{"compound": "ordered W0.5Mo0.5SeTe", "space_group": "#187", "system": "neutral V_Se defect, 24 atoms per supercell, pure elements as reference", "method": "PET-MAD-S 1.6 (machine-learned potential)", "remark": "doubtful: it includes the strain energy of another functional's geometry", "energy of formation [eV]": 3.98}
{"compound": "tetragonal ZrO2", "system": "neutral V_O defect, 24-atom cell, Zr-rich growth conditions", "method": "PBEsol", "energy of formation [eV]": 0.69}
{"compound": "magnesium iridium silicide (MgIr2Si)", "space_group": "#225", "system": "neutral Ir_Mg defect, 32 atoms per supercell, pure elements as reference", "method": "PBEsol", "energy of formation [eV]": 3.03}
{"compound": "ordered Ga0.5In0.5N", "space_group": "#156", "system": "neutral H_i defect, 36 atoms per supercell, pure elements as reference", "method": "LDA", "remark": "doubtful: it includes the strain energy of another functional's geometry", "energy of formation [eV]": 0.86}
{"compound": "ordered W0.5Mo0.5O3", "space_group": "#99", "system": "neutral W_Mo defect, 32 atoms per supercell, pure elements as reference", "method": "PBEsol", "remark": "doubtful", "energy of formation [eV]": -0.79}
{"compound": "hexagonal La2O3", "space_group": "P-3m1", "system": "neutral O vacancy (6-fold site), 30-atom cell, O-rich", "method": "RPBE", "remark": "doubtful: it includes the strain energy of another functional's geometry", "energy of formation [eV]": 6.20}
{"compound": "zinc hafnium tin oxide (Zn2HfSnO6)", "space_group": "#146", "system": "neutral Sn_Zn defect (site 2 of 2), 40 atoms per supercell, pure elements as reference", "method": "MACE-MPA-0 (machine-learned potential)", "energy of formation [eV]": 1.83}
{"compound": "indium gallium aluminum antimonide (InGa4Al2Sb7)", "space_group": "#8", "system": "neutral V_Sb defect (site 7 of 7), 42 atoms per supercell, pure elements as reference", "method": "PBE", "remark": "doubtful: it includes the strain energy of another functional's geometry", "energy of formation [eV]": 2.28}
{"compound": "ordered AlP0.2As0.8", "space_group": "#160", "system": "neutral V_Al defect (site 5 of 5), 30 atoms per supercell, pure elements as reference", "method": "PBEsol", "remark": "doubtful: it includes the strain energy of another functional's geometry", "energy of formation [eV]": 4.29}
{"compound": "hafnium niobium carbide (HfNb3C4)", "space_group": "#166", "system": "neutral V_Nb defect (site 1 of 2), 32 atoms per supercell, pure elements as reference", "method": "PBEsol", "energy of formation [eV]": 6.22}
{"compound": "intermetallic Mn3Ir", "space_group": "#194", "system": "neutral Ir_Mn defect, 24-atom cell, Ir-rich growth conditions", "method": "PET-OMat-S (machine-learned potential)", "energy of formation [eV]": -0.11}
{"compound": "Y2TaNbO8", "space_group": "C2", "system": "neutral O vacancy (site 4 of 4), 24-atom cell, from the pure elements", "method": "PBE", "energy of formation [eV]": 6.25}
{"compound": "K2TaNbO6", "space_group": "Pm", "system": "neutral O vacancy (site 3 of 5), 30-atom cell, from the pure elements", "method": "SevenNet-l3i5 (machine-learned potential)", "energy of formation [eV]": 4.88}
{"compound": "tantalum lead sulfide (TaPbS2)", "space_group": "#194", "system": "neutral V_Pb defect, 32 atoms per supercell, pure elements as reference", "method": "PET-MAD-S 1.6 (machine-learned potential)", "remark": "doubtful", "energy of formation [eV]": 0.75}
{"compound": "ordered Hf0.5Ti0.5Si0.5Ge0.5", "space_group": "#1", "system": "neutral V_Hf defect (next to 3 Ge and 4 Si), 32 atoms per supercell, pure elements as reference", "method": "SevenNet-l3i5 (machine-learned potential)", "energy of formation [eV]": 2.81}
{"compound": "copper indium tin oxide (CuInSn2O6)", "space_group": "#146", "system": "neutral V_Cu defect, 40 atoms per supercell, pure elements as reference", "method": "r2SCAN", "remark": "doubtful: it includes the strain energy of another functional's geometry", "energy of formation [eV]": 0.26}
{"compound": "B2 RuAl", "space_group": "#221", "system": "neutral Al_Ru defect, 32-atom cell, Al-rich growth conditions", "method": "MACE-MPA-0 (machine-learned potential)", "energy of formation [eV]": -1.16}
{"compound": "Na2PtO2", "space_group": "Immm", "system": "neutral Na-on-Pt antisite, under -1.2% of biaxial strain in the (001) plane, 35-atom cell, from the pure elements", "method": "MACE-MPA-0 (machine-learned potential)", "energy of formation [eV]": -1.10}
{"compound": "Ge2As2Te5", "space_group": "#164", "system": "neutral V_As defect, 36 atoms per supercell, pure elements as reference", "method": "rev-vdW-DF2", "remark": "doubtful", "energy of formation [eV]": 0.51}
{"compound": "hafnium zirconium niobium sulfide (Hf2ZrNb2S10)", "space_group": "#1", "system": "neutral Hf_Nb defect (site 1 of 2), 30 atoms per supercell, pure elements as reference", "method": "PBE+D3(BJ)", "energy of formation [eV]": -1.49}
{"compound": "wurtzite AlN", "space_group": "P63mc", "system": "neutral N vacancy, under -0.5% of biaxial strain in the (0001) plane, 36-atom cell, N-rich", "method": "PBEsol", "remark": "doubtful", "energy of formation [eV]": 6.12}
{"compound": "δ′-NbN", "space_group": "#194", "system": "neutral V_Nb defect, 36-atom cell, N-rich growth conditions", "method": "PBEsol", "energy of formation [eV]": -0.36}
{"compound": "ordered Ge0.5Si4.5C2", "space_group": "#8", "system": "neutral Si_i defect, 42 atoms per supercell, pure elements as reference", "method": "MACE-MPA-0 (machine-learned potential)", "remark": "doubtful: it relaxed to a cell whose proportions differ from the given one's by over 8%", "energy of formation [eV]": 3.19}
{"compound": "Hg3STe2", "space_group": "#156", "system": "neutral Hg_S defect, 24 atoms per supercell, pure elements as reference", "method": "r2SCAN", "remark": "doubtful", "energy of formation [eV]": 1.20}